Crystal; System; Functional; Remark; Lower end of the W–W bond-length range [Å]; Largest bond length d(W–W) [Å]; W(surface)-Al(adsorbate) bond distance [Å]
clean W(110); "surface W atom (bonded to 10 W, and to Al of the adsorbate; level with the adsorbate-free surface's top heavy atom) beside intact adsorbed AlMe2Cl, θ = 0.88 nm⁻²"; r2SCAN+rVV10; at best metastable, as a reacted form is lower; 2.68; 3.17; 2.74